underdense amorphous InGaZnO4 of density 5.24 g/cm³, Zn atom (bonded to 4 O; 2.85 Å from the defect) at an O vacancy holding one H (charge -1; as H on metal; the missing O was bonded to 1 In, 1 Ga and 1 Zn; nearest metals Ga at 1.7 Å, Zn at 1.9 Å, Zn at 2.9 Å, In at 3.2 Å and In at 3.6 Å) by r2SCAN (remark: such values missed their lab check; a learned potential made the glass; it may ionize in a larger cell; metals trap two of the electrons, and in HSE06 such forms are almost never as stable as charge +1; the sign means little, as η is near 1) -> C_Q(⁶⁷Zn) -29.1 MHz, ηQ 0.96
gas-phase reaction [BCl2(OEt)]2 → 2 BCl2(OEt) by ωB97M(2)//PBE0-D3(BJ) (remark: not checked against measurements) -> dissociation enthalpy at 298 K 44.8 kJ/mol
gas-phase dissociative electron attachment e⁻ + GeH3(OtBu) → GeH3 + OtBu⁻ by PBE0-D3(BJ)//ωB97X-D3(BJ) (remark: not checked against measurements) -> thermochemical threshold Eth(0 K) 1.88 eV
gas-phase dissociative ionization e⁻ + MoCl(OEt) → Mo(OEt) + Cl⁺ + 2 e⁻ by r2SCAN-D4//ωB97X-D3(BJ) (remark: not checked against measurements) -> thermochemical threshold Eth(0 K) 17.35 eV
amorphous Si3N4 with 4.3 NH2 and 4.3 NH per nm², tricarbonyl(trimethylenemethane)ruthenium adsorbed on a full inhibitor layer of methanesulfonic acid (bound by MeSO3H + NH2* → CH3SO3* + NH3; 3.4 per nm²), 1.16 nm² cell, gas at 10 Pa by transition-state theory on ωB97M-V//r2SCAN+rVV10 (remark: not checked against measurements; one patch of a glass that a learned potential made; the slab has a lower form; with estimated vibrations) -> log10 θ_mol,eq (fractional, non-reactive) at 250 °C -7.3
a rearranged form of bare β-Ga2O3(010), after replacing 2.9 O per nm² by 2 Cl each, 1.37 nm² cell by r2SCAN+rVV10 (remark: a rebuilt layer, which a real surface needn't reach) -> total number of ruptured back bonds in the cell 3
LuAu3Al7 (space group R-3c), r2SCAN structure by PBEsol -> ρλ along the a axis at constant λ 21.8 ×10⁻¹⁶ Ω m², resistivity–mean free path product for transport along c, constant-λ approximation 47.8 ×10⁻¹⁶ Ω m², ρ·λ (constant-MFP model, with ρ taken as 3/Tr σ) 26.6 ×10⁻¹⁶ Ω m²
amorphous In2O3, O atom (bonded to 4 In; 3.25 Å from the defect) at an O vacancy (charge +2; the missing O was bonded to 3 In; nearest metals In at 2.5 Å, In at 2.7 Å, In at 2.8 Å, In at 2.9 Å and In at 3.6 Å) by LAK on r2SCAN geometries (remark: such values missed their lab check; a learned potential made the glass) -> ¹⁷O NMR quadrupolar coupling parameter C_Q 4.04 MHz
reaction vtms* → Si(CH3)2(CHCH2)* + CH3* on Al-terminated θ-CuAl2(001), vtms: vinyltrimethylsilane, SiC5H12 by RPBE//rev-vdW-DF2 -> transition-state energy relative to the adsorbed reactant 1.74 eV, Ea,app (from the gas-phase reactant) 1.20 eV
gaseous GaMe2(CF3), name: dimethyl(trifluoromethyl)gallium by CCSD(T)//ωB97X-D3(BJ) -> vertical IE 10.52 eV
reactant-side complex on the gas-phase abstraction pathway from RhCl3 + H to RhCl2 + HCl, doublet state by ωB97X-D3(BJ) (remark: a ground state's spin is unsure) -> entropy difference ΔS vs. free reactants (298 K, 1 bar) -94.8 J/(mol K)
NiSi (102) surface (space group Pnma, no. 62), outer planes as cut: Ni/Si/Ni/Ni at depths of 0.0/0.1/0.6/1.3 Å, axes: 5.2 × 3.4 × 5.6 Å by r2SCAN+rVV10//rev-vdW-DF2 (remark: not checked against measurements) -> E_vac − EF 4.46 eV [measured: NiSi (Pnma): work function = 4.84 eV]